Computed values

MnCs3I5 (space group I4/mcm, No. 140), neutral Cs-site vacancy (11-fold site), calculated in a cell of 36 atoms by HISS -> theoretical widest gap near the Fermi level 4.718 eV, net spin moment of the cell 19 μB, largest spin moment on one atom 4.633 μB
Ga2CdSiO6 (space group P-3m1, No. 164), neutral Ga-site vacancy, calculated in a cell of 40 atoms by HSE06 -> theoretical widest gap near the Fermi level 1.277 eV, theoretical gap between filled and empty levels 0.000 eV, net spin moment of the cell 3 μB, largest spin moment on one atom 0.810 μB
AgTeO3 (space group P2_1/m, No. 11) by GGA-PBEsol -> theoretical widest gap near the Fermi level 1.220 eV, theoretical gap between filled and empty levels 1.220 eV
NiCa2Te4O10Cl2 (space group P-1, No. 2) by HSE06 -> theoretical widest gap near the Fermi level 4.484 eV, theoretical gap between filled and empty levels 4.484 eV, largest spin moment on one atom 1.719 μB
Ba4B2N4O (space group Cmce), Sr substituting for Ba (10-fold site), 1 in 16 by B3PW91 -> theoretical widest gap near the Fermi level 4.281 eV, theoretical gap between filled and empty levels 4.281 eV
arsenopyrite-type iridium pernitride, P-on-N substitution (site 1 of 2), 1/32 substitution by GGA-PBEsol (remark: doubtful: the cell isn't fully relaxed) -> theoretical widest gap near the Fermi level 0.312 eV, theoretical gap between filled and empty levels 0.312 eV
MgAl2O4 (space group Cmcm) by DD-r2SCANH -> theoretical widest gap near the Fermi level 9.273 eV, theoretical gap between filled and empty levels 9.273 eV
ZnWO4 (zinc tungstate) (space group P2/c, No. 13), Mo-on-W substitution, 1/4 substitution by GGA-PBEsol -> theoretical widest gap near the Fermi level 2.569 eV, theoretical gap between filled and empty levels 2.569 eV